{"compound": "gas-phase reaction Te(OSiMe3)2 → Te(OSiMe3) + OSiMe3", "method": "ωB97M-V//PBE0-D3(BJ)", "remark": "not checked against measurements", "ΔH_diss(298 K) of the bond [kJ/mol]": 291.3, "Δ_rG (298 K, 1 bar) [kJ/mol]": 233, "Δ_rG (500 K, 1 bar) [kJ/mol]": 191, "Δ_rG (700 K, 1 bar) [kJ/mol]": 149}